Simulation summary

Task: estimate the PBEsol result for ZrAuAl2 in Cmcm.
Answer: θD^el 326.7 K

Q: What does PET-MAD-S 1.6 (machine-learned potential) give for VZn2CdGa3 in C2/m?
A: The θD^el is 332.3 K.

Task: estimate the PBEsol result for MoNi2 in I4/mmm.
Answer: θD^el 480.0 K

Q: What does r²SCAN give for vanadium monoboride (VB) in Pnma?
A: The θD^el is 1044 K.

Q: What does PBEsol give for CaRhZn in Pnma?
A: The θD^el is 276.8 K.

Q: What does PET-OMat-S (machine-learned potential) give for InPd2SbBi in C2/m?
A: The θD^el is 181.7 K.

Q: What does HSE06 give for Y4SnSbSe2 in P2/m?
A: The θD^el is 295.7 K.

Task: estimate the r²SCAN result for SrCaScAgTe4 in P2/m.
Answer: θD^el 213.6 K